Na₇SrAl₈O₁₅N (space group P1, no. 1), (111) facet by r2SCAN meta-GGA -> surface formation energy 1.3 J m⁻²
Ba2SrMgTa2O9 (space group P63/mmc), (11-20) surface by r2SCAN meta-GGA -> surface formation energy 1.1 J m⁻²
KHf₂S₄ (space group P2₁/m, no. 11), (001) facet by r2SCAN meta-GGA -> surface formation energy 0.3 J m⁻²
Co₄AlGe₃ (space group R3, no. 146), (01-12) facet by r2SCAN meta-GGA -> surface formation energy 1.6 J m⁻²
GdBi₇In₈S₂₄ (space group Cm, no. 8), (401) facet by r2SCAN meta-GGA -> surface formation energy 0.3 J m⁻²
orthorhombic BiTaO₄, (111) facet by r2SCAN meta-GGA -> surface formation energy 0.9 J m⁻²
Sc₄Se₃SCl₄ (space group Cmm2, no. 35), (021) facet by r2SCAN+D4 -> surface formation energy 0.4 J m⁻²
LaI₂F (space group I4/m, no. 87), (310) facet by r2SCAN+rVV10 -> surface formation energy 0.1 J m⁻²